First-principles data

An In atom (bonded to 5 O; 3.77 Å from the defect) at interstitial H (charge -1; as a hydroxyl; nearest metals Zn at 2.3 Å, In at 2.5 Å, In at 2.6 Å, In at 3.0 Å and Ga at 3.5 Å) in low-density amorphous InGaZnO4 (5.53 g/cm³) was studied in r²SCAN (remark: not checked against measurements; a learned potential made the glass; metals trap two of the electrons, and in HSE06 such forms are almost never as stable as charge +1; includes a lasting rearrangement of the glass; without the cell's charged background, about 0.2 eV higher per unit of positive charge; with the core hole its sign may differ), where its initial-state In 1s binding-energy shift (relative to its element's mean in the defect-free film) equals -0.02 eV and its initial-state In 1s binding-energy shift (relative to the same atom without the defect) equals -0.42 eV.

Within r²SCAN, an In atom (neighbours O at 2.12, 2.12, 2.14, 2.16 and 2.18 Å; nearest metal Zn at 3.00 Å) in non-crystalline In–Ga–Zn oxide with [In]:[Ga]:[Zn] = 3:1:2 (defect-free, quenched sample 7) (remark: not checked against measurements; a learned potential made the glass) is found to have an initial-state In 1s binding-energy shift (relative to its element's mean in the defect-free film) of -0.01 eV.

Within r²SCAN, an In atom (neighbours O at 2.10, 2.12, 2.18, 2.22, 2.28 and 2.43 Å; nearest metal Zn at 3.14 Å) in non-crystalline In–Ga–Zn oxide with [In]:[Ga]:[Zn] = 10:1:1 (defect-free, quenched sample 3) (remark: not checked against measurements; a learned potential made the glass) is found to have an initial-state In 1s binding-energy shift (relative to its element's mean in the defect-free film) of 0.04 eV.

An In atom (bonded to 4 O; to 5 O without the defect; 2.58 Å from the defect) at an O vacancy holding one H (charge +1; as H on metal; the missing O was bonded to 4 In; nearest metals In at 2.0 Å, In at 2.5 Å, In at 2.6 Å, In at 3.0 Å and In at 3.7 Å) in amorphous In2O3 was studied in r²SCAN (remark: not checked against measurements; a learned potential made the glass; without the cell's charged background, about 0.2 eV higher per unit of positive charge; with the core hole its sign may differ), where its initial-state In 1s binding-energy shift (relative to its element's mean in the defect-free film) equals 0.57 eV and its initial-state In 1s binding-energy shift (relative to the same atom without the defect) equals 0.19 eV.